compound & case & theory & shortest adsorbate–surface N–Pt distance [angstrom] & largest-magnitude change in N-H bond length on adsorption (signed) [angstrom] \\
\hline
NH$_{2}$ adsorbed on Pt(111)-(2×2)-O with 0.25 ML O in fcc hollows & associative (non-dissociative) adsorption at 0.94 nm⁻² & r2SCAN+rVV10 & 2.05 & -0.011 \\